r2SCAN predicts that the tetragonal CaNi₂Ge₂(103) surface (space group I4/mmm) (without spin polarization) has a surface energy γ of 1.0 J/m2.
r2SCAN predicts that the (110) surface of La3Mg4Ge4 (space group Immm) has a surface energy γ of 0.9 J/m2.